Simulation summary

CuGa5Te8 [C2], neutral Te vacancy (site 3 of 4), 42-atom cell / TASK / calculated widest gap near the Fermi level: 0.719 eV / calculated gap between filled and empty levels: 0.719 eV
Sc3AsSeS [Imm2] / BEEF-vdW / density of states within about 0.4 eV of the Fermi level: 0.505 states/eV per atom / energy of mixing from Sc3AsSe2 and Sc3AsS2 in the Immm structure: 4.506 meV/atom
Br4 Ca1 Tl2 [C2/m, No. 12] / PET-OMAD-S (machine-learned potential) / formation energy: -1.44 eV per atom
Ag2 Mg3 Rh1 [P-3m1, No. 164], (10-10) surface, slab thickness = 11.8 Å / HISS / calculated band gap: 0.00 eV
Ni1 Ru4 [Immm, No. 71], (001) surface, slab thickness = 6.5 Å / GGA-PBEsol / surface energy: 3.10 J/m²
Cu1 Ga3 Ti3 [C2/m, No. 12], neutral antisite Ti on the Ga sublattice (next to 1 Cu, 3 Ga and 7 Ti), periodic cell with 42 atoms / vdW-DF3-opt1 / density of states within about 0.4 eV of the Fermi level: 0.784 states/eV per atom
Bi1 La3 Se2 [P-3m1, No. 164] / r2SCAN+D3(BJ)-ATM / density of states within about 0.2 eV of the Fermi level: 0.470 states/eV per atom
Al8 In1 [I4/mmm, No. 139], neutral antisite In on the Al sublattice (next to 10 Al and 2 In), periodic cell with 27 atoms / LDA (remark: doubtful) / density of states within about 0.4 eV of the Fermi level: 0.436 states/eV per atom
Bi1 O2 Y2 [I4/mmm, No. 139], substitutional Pd impurity at the Bi site, 1 of 5 replaced / vdW-DF (remark: doubtful: it includes the strain energy of another functional's geometry) / substitution energy: 0.59 eV
ScRhNi4 [F-43m], Pt substituting for Ni, 1 in 16 / GGA-PBEsol / density of states within about 0.4 eV of the Fermi level: 1.541 states/eV per atom / spin polarisation near the Fermi level: -18.80 % / net spin moment of the cell: 5.285 μB / largest spin moment on one atom: 0.312 μB
Br4 Cu2 K1 Li1 [I222, No. 23], (001) surface, slab thickness = 4.2 Å / HSE06 / mean distance to the nearest neighbour: 2.458 Å / distance between the film's outermost nuclei: 2.721 Å / shortest distance between two atoms: 2.281 Å
As3 Ca4 La2 O2 [I4/mmm, No. 139] / GGA-PBEsol (remark: doubtful) / density of states within about 0.4 eV of the Fermi level: 0.247 states/eV per atom